DFT results

| formula | symmetry | method | remark | mixing enthalpy with respect to Fm-3m SnTe and Fm-3m CaTe [meV per atom] |
|---|---|---|---|---|
| Ca3SnTe4 | No. 221 | DFT (r2SCAN) | doubtful: the cell and its end members may not have kept one structure | 16.17 |
| CaSnTe2 | P4/mmm | DFT (r2SCAN) | doubtful: the cell and its end members may not have kept one structure | 18.26 |
| CaSn3Te4 | No. 221 | hybrid DFT (HSE06) | doubtful: it includes the strain energy of another functional's geometry | -21.05 |